Simulation summary

reaction Ni(CH2CHCH2)(Cp)* → Ni(Cp)* + CH2CHCH2* on Al/Ni-terminated NiAl(110) precovered with 5.3 CH3 per nm², 0.94 nm² of surface per periodic cell by rev-vdW-DF2 (remark: DFT didn't follow the whole path) -> transition-state Ni–C bond length for the bond being broken 1.97 Å, magnitude of the imaginary vibrational wavenumber at the saddle point, slab kept rigid 127 cm-1, total net Bader charge of the adsorbed species in the TS geometry -0.12 e, E_ZPE(TS) − E_ZPE(IS) -0.06 eV